First-principles data

Formula	Case	Theory	Remark	Result
hydroxylated m-ZrO₂(-111) with 4.5 bridging OH/nm²	reaction O-H* + MoOCl4 → O-MoOCl3* + HCl, A = 1.33 nm², P = 10 Pa	transition-state theory on r²SCAN+rVV10	this method missed its lab check on sticking probabilities; a lower path may exist; includes a rearrangement of the surface	kB T² d ln k/dT for the reaction from the adsorbed state at 250 °C 0.36 eV; log10 of the first-order pre-exponential factor for reaction of the adsorbed species in s⁻¹ at 250 °C 12.9; decadic logarithm of the rate coefficient in s⁻¹ for reaction out of the adsorbed state at 250 °C 9.4
a-Al₂O₃ with an OH site density of 7.2 sites/nm²	reaction O-H* + SiMe2(NMe2)2 → O-SiMe2(NMe2)* + HNMe2 (SiMe2(NMe2)2 = bis(dimethylamino)dimethylsilane), A = 1.11 nm², P = 10 Pa	transition-state theory on r²SCAN+rVV10	this method missed its lab check on sticking probabilities; a higher saddle may lie on the way; one patch of a glass that a learned potential made; the slab has a lower form	kB T² d ln k/dT for the reaction from the adsorbed state at 250 °C 0.76 eV; log10 of the first-order pre-exponential factor for reaction of the adsorbed species in s⁻¹ at 250 °C 11.7; decadic logarithm of the rate coefficient in s⁻¹ for reaction out of the adsorbed state at 250 °C 4.4; log10 kr (reverse reaction, kr in s⁻¹) at 250 °C 12.0; log10 of the reaction probability per impingement at T = 250 °C -4.5
amorphous SiO2 with 4.1 OH per nm²	reaction O-H* + Mo(NtBu)2(NMe2)2 → O-Mo(NtBu)2(NMe2)* + HNMe2 (Mo(NtBu)2(NMe2)2 = bis(tert-butylimido)bis(dimethylamido)molybdenum) at a full inhibitor layer of bis(dimethylamino)dimethylsilane (bound by SiMe2(NMe2)2 + H* → SiC4H12N* + C2H7N; 2.1 per nm²), 1.45 nm² cell, gas at 10 Pa	transition-state theory on ωB97M-V//r²SCAN+rVV10	not checked against measurements; from a constrained structure, not a true saddle; one patch of a glass that a learned potential made; the slab has a lower form; with estimated vibrations	kB T² d ln k/dT for the reaction from the adsorbed state at 250 °C 0.68 eV; decadic logarithm of the rate coefficient in s⁻¹ for reaction out of the adsorbed state at 250 °C 1.2; log10 kr (reverse reaction, kr in s⁻¹) at 250 °C 6.4; log10 of the reaction probability per impingement at T = 250 °C -10.9
bare Ru(0001)	reaction HfI4 → HfI3* + I* at a full inhibitor layer of ethanol (bound by EtOH → C2H5O* + ½ H2; 5.7 per nm²), 1.57 nm² cell, gas at 10 Pa	transition-state theory on r²SCAN+rVV10	not checked against measurements; from a constrained structure, not a true saddle; includes a rearrangement of the surface; other bonds change too; the inhibitors move aside, over an unknown barrier; the top may be a constrained point on the way into the layer; with estimated vibrations	kB T² d ln k/dT for the reaction from the adsorbed state at 250 °C 1.08 eV; log10 of the first-order pre-exponential factor for reaction of the adsorbed species in s⁻¹ at 250 °C 13.4; decadic logarithm of the rate coefficient in s⁻¹ for reaction out of the adsorbed state at 250 °C 2.9; log10 of the reaction probability per impingement at T = 250 °C -10.4
bare W(110)	reaction HfCp(NMe2)3 → C11H22HfN3* + H* (by C-H scission; HfCp(NMe2)3 = (cyclopentadienyl)tris(dimethylamido)hafnium) at a full inhibitor layer of trimethylamine (bound by NMe3 → C3H8N* + ½ H2; 3.4 per nm²), less one molecule per cell,, 1.48 nm² cell, gas at 10 Pa	transition-state theory on r²SCAN+rVV10	not checked against measurements; with estimated vibrations	kB T² d ln k/dT for the reaction from the adsorbed state at 250 °C 0.72 eV; log10 of the first-order pre-exponential factor for reaction of the adsorbed species in s⁻¹ at 250 °C 8.2; decadic logarithm of the rate coefficient in s⁻¹ for reaction out of the adsorbed state at 250 °C 1.3; log10 kr (reverse reaction, kr in s⁻¹) at 250 °C 5.9; log10 of the reaction probability per impingement at T = 250 °C -8.6
Mo (110), bare	reaction MoO2(acac)2 → C10H13MoO6* + H* (by C-H scission; MoO2(acac)2 = bis(acetylacetonato)dioxomolybdenum) at a full inhibitor layer of aniline (bound by aniline → C6H6N* + ½ H2; 2.6 per nm²), less one molecule per cell,, A = 1.54 nm², P = 10 Pa	transition-state theory on optB88-vdW//r²SCAN+rVV10	not checked against measurements; with estimated vibrations	kB T² d ln k/dT for the reaction from the adsorbed state at 250 °C 1.22 eV; decadic logarithm of the rate coefficient in s⁻¹ for reaction out of the adsorbed state at 250 °C 1.4; log10 kr (reverse reaction, kr in s⁻¹) at 250 °C 4.8; log10 of the reaction probability per impingement at T = 250 °C 0.0
a-HfO₂ with an OH site density of 6.7 sites/nm²	reaction [C4H11O3P]* + Ru(tmm)(CO)3 → [C4H11O3P]Ru(tmm)(CO)2* + CO (Ru(tmm)(CO)3 = tricarbonyl(trimethylenemethane)ruthenium) at a full inhibitor layer of butylphosphonic acid (bound by BuPO3H2 + OH* → PC4H10O3* + H2O; 3.3 per nm²), A = 1.19 nm², P = 10 Pa	transition-state theory on r²SCAN+rVV10	not checked against measurements; one patch of a glass that a learned potential made; with estimated vibrations	kB T² d ln k/dT for the reaction from the adsorbed state at 250 °C 2.30 eV; log10 of the first-order pre-exponential factor for reaction of the adsorbed species in s⁻¹ at 250 °C 13.2; decadic logarithm of the rate coefficient in s⁻¹ for reaction out of the adsorbed state at 250 °C -8.9; log10 kr (reverse reaction, kr in s⁻¹) at 250 °C 9.0; Arrhenius activation energy for desorption of the gaseous product at 250 °C 0.10 eV; log10 of the frequency factor for desorption of the gaseous product in s⁻¹ at 250 °C 13.9
clean TiN(100) surface	reaction [C4H9S]* + MoCl5 → Cl* + [C4H9S]MoCl4* at a full inhibitor layer of butanethiol (bound by BuSH → C4H9S* + ½ H2; 5.6 per nm²), A = 1.78 nm², P = 10 Pa	transition-state theory on r²SCAN+rVV10	not checked against measurements; from a constrained structure, not a true saddle; the adsorbed precursor is ionized, so this holds only at about one per cell; the reference layer relaxed to a lower form; the top may be a constrained point on the way into the layer; with estimated vibrations	kB T² d ln k/dT for the reaction from the adsorbed state at 400 °C 1.97 eV; log10 of the first-order pre-exponential factor for reaction of the adsorbed species in s⁻¹ at 400 °C 11.3; decadic logarithm of the rate coefficient in s⁻¹ for reaction out of the adsorbed state at 400 °C -3.5; log10(r_fwd / s⁻¹) per site at 400 °C, reverse reaction neglected -9.7
a-Ta₂O₅ with an OH site density of 4.7 sites/nm²	reaction Ru(chd)(CO)3 → Ru(chd)(CO)2* + CO (Ru(chd)(CO)3 = tricarbonyl(1,3-cyclohexadiene)ruthenium), A = 1.27 nm², P = 10 Pa	transition-state theory on rev-vdW-DF2//r²SCAN+rVV10	this method missed its lab check on sticking probabilities; a lower path may exist; one patch of a glass that a learned potential made; the slab has a lower form	kB T² d ln k/dT for the reaction from the adsorbed state at 250 °C 1.59 eV; decadic logarithm of the rate coefficient in s⁻¹ for reaction out of the adsorbed state at 250 °C -2.2; log10 kr (reverse reaction, kr in s⁻¹) at 250 °C 10.4; log10 of the reaction probability per impingement at T = 250 °C -12.5
amorphous Si₃N₄ surface with 4.3 NH₂ nm⁻² and 4.3 NH nm⁻²	reaction N-H* + Mo(NMe2)4 → N-Mo(NMe2)3* + HNMe2 (Mo(NMe2)4 = tetrakis(dimethylamido)molybdenum), A = 1.16 nm², P = 10 Pa	transition-state theory on r²SCAN+rVV10	this method missed its lab check on sticking probabilities; its edge-sharing tetrahedra may be unusually reactive; one patch of a glass that a learned potential made; the adsorbed and transition states count from slightly different forms of the surface; the slab has a lower form	kB T² d ln k/dT for the reaction from the adsorbed state at 250 °C 0.63 eV; log10 of the first-order pre-exponential factor for reaction of the adsorbed species in s⁻¹ at 250 °C 11.9; decadic logarithm of the rate coefficient in s⁻¹ for reaction out of the adsorbed state at 250 °C 5.8
bare Cu(111)	reaction RuCp2 → C10H9Ru* + H* (by C-H scission; RuCp2 = bis(cyclopentadienyl)ruthenium) at a full inhibitor layer of ethanol (bound by EtOH → C2H5O* + ½ H2; 4.7 per nm²), 1.48 nm² cell, gas at 10 Pa	transition-state theory on optB88-vdW//r²SCAN+rVV10	not checked against measurements; an unconfirmed saddle; the inhibitors move aside, over an unknown barrier; with estimated vibrations	kB T² d ln k/dT for the reaction from the adsorbed state at 250 °C 1.70 eV; decadic logarithm of the rate coefficient in s⁻¹ for reaction out of the adsorbed state at 250 °C -3.7; log10 kr (reverse reaction, kr in s⁻¹) at 250 °C 8.6; log10 of the reaction probability per impingement at T = 250 °C -14.2